PET-OMat-S (machine-learned potential) gives Hg2Cd3S4Se (R3m, no. 160) (ε_biax = +3% in the (0001) plane) a lowest zone-center optical phonon frequency (negative if imaginary) of 22.18 cm⁻¹.
DFT (PBEsol) gives Mo3W3Pt2 intermetallic (R32, no. 155) (in the unit cell of Ta3Mo3Pt2) (remark: doubtful) a density of states within about 0.2 eV of the Fermi energy of 1.038 states/eV per atom.
optB88-vdW predicts that HfAuSn (F-43m) has a density of states within about 0.2 eV of the Fermi energy of 0.759 states/eV per atom and a Fermi-surface average of vF of 4.117 10⁵ m/s.
r2SCANh predicts that Ag2In2S3Se (C2) has a calculated minimum direct band gap of 1.344 eV.